According to r²SCAN+D3(BJ), Mg2AlSi (Amm2, No. 38) (remark: doubtful: it includes the strain energy of another functional's geometry) has a ΔE_f of -0.01 eV per atom. At the SevenNet-l3i5 (machine-learned potential) level, Mg3CdZr4Zn4 (I4mm, No. 107) (remark: doubtful: it relaxed to a cell whose proportions differ from the given one's by over 8%) shows a ΔE_f of -0.13 eV per atom. According to hybrid DFT (HSE06), W3VN4 (P3m1, No. 156) (remark: doubtful: it includes the strain energy of another functional's geometry) has a ΔE_f of -0.21 eV per atom. At the DFT (PBEsol) level, Ta4GaInC2 (P-6m2, No. 187) shows a ΔE_f of -0.53 eV per atom. At the DFT (r2SCAN) level, CdAl2Te4 (I422, No. 97) shows a ΔE_f of -0.37 eV per atom. At the DFT (r2SCAN) level, BaMgCO3F2 (P6_3/m, No. 176) shows a ΔE_f of -2.97 eV per atom. According to r²SCAN+rVV10, Zn2ZrO4 (Fd-3m, No. 227) has a ΔE_f of -2.41 eV per atom. At the TM level, VZn3 (Pm-3m, No. 221) (remark: doubtful: it includes the strain energy of another functional's geometry) shows a ΔE_f of -0.09 eV per atom. According to DFT (PBEsol), SrRh2Zn (R-3m, No. 166) has a ΔE_f of -0.24 eV per atom. According to PET-OMat-S (machine-learned potential), ZnSb2 (Pna2_1, No. 33) has a ΔE_f of -0.01 eV per atom. According to DFT (PBEsol), AgCd2GaO4 (Pmn2_1, No. 31) has a ΔE_f of -1.10 eV per atom. According to LAK, PbGe2F6 (C2/m, No. 12) (remark: doubtful: it includes the strain energy of another functional's geometry) has a ΔE_f of -2.48 eV per atom.